indium arsenide/GaAs0.125Sb0.875 heterojunction (substrate: InP(001))
functional: HSE06 + SOC
conduction band offset E_c(second layer) − E_c(first layer): 0.941 eV
valence band offset E_v(first layer) − E_v(second layer): -0.600 eV
calculated energy gap of the first layer: 0.319 eV
calculated energy gap of the second layer: 0.659 eV